DFT results

crystal & system & functional & remark & result \\
\hline
bare α-quartz SiO2(0001), closed by siloxane bridges & etch step (*O)SiF3 + H2O(g) → *OH + SiF3(OH)(g) (H2O breaking the last Si-O back bond; once the site has reacted with 3 HF), 1.44 nm² cell & HSE06-D3(BJ)//r²SCAN+rVV10 with a ωB97M-V cluster correction & r2SCAN+rVV10 missed its lab check on barriers & activation barrier (from the adsorbed state) 1.39 eV; transition-state energy (relative to the separated reactants) 0.82 eV; reverse barrier (from the adsorbed products) 1.27 eV \\
amorphous In-Zn mixed oxide with a molar In-to-Zn ratio of 1:2 & Zn atom (bonded to 4 O; 3.86 Å from the defect) at an O vacancy (charge +2; the missing O was bonded to 1 In and 3 Zn; nearest metals Zn at 2.5 Å, In at 2.8 Å, Zn at 2.9 Å, Zn at 3.0 Å and Zn at 3.1 Å) & r2SCAN & such values missed their lab check; a learned potential made the glass & quadrupole coupling C_Q of ⁶⁷Zn 21.1 MHz; field-gradient asymmetry η 0.07 \\